First-principles data

Crystal & System & Method & Remark & Result \\
\hline
CH3CH2CH2CH2 adsorbed on Al/Cu-terminated θ-CuAl2(101) & - & r2SCAN+rVV10//rev-vdW-DF2 & the same calculation in rev-vdW-DF2 missed its lab check & ΔE_form (ref. CH4(g) and H2(g)) 2.23 eV \\
O interstitial close to the Si(111)/SiO2 interface & 2.9 Å into the amorphous SiO2 from interface 1, bonded to 1 O + 1 Si at charge 0, bonded to 2 Si at charge -2, Fermi level at the VBM of Si, against O2 molecules & HSE06 & one site in one model; not checked against measurements & ΔH_f (q = 0) 1.56 eV; ΔH_f (q = -1) 2.16 eV \\